Computed values

With HISS, we obtain for V_O–Cl complex near the a-SiO2/a-InGaZnO4 interface, model 2 (a-InGaZnO4 side of interface 1, d = 2.3 Å) (remark: one site in one model; shallow levels aren't counted) a stable charge q between the valence and conduction band edges of a-InGaZnO4 of 1 e.
Calculations on near-interfacial V_O in an amorphous Al2O3/InGaZnO4 bilayer, both layers amorphous (layer: amorphous Al2O3, distance from interface 1: 3.2 Å, bonded atoms: 4 Al) with r²SCAN (remark: one site in one model; shallow levels aren't counted; the defect moves or rebonds away from this site; a lower structure may be missing) yield a stable charge q between the valence and conduction band edges of a-InGaZnO4 of 2 e.